Simulation summary

DFT-r2SCAN gives the point defect Cd(Cl)⁰ in CsScCdCl₆ in P312, No. 149 (27-atom host supercell, chemical potentials taken from the elemental phases) a defect formation energy of 4.49 eV.
TASK gives the (100) face of Cs₂MgSnTe₄ in I-42m, No. 121 (13.6 Å thick) a VBM depth below vacuum of 5.58 eV.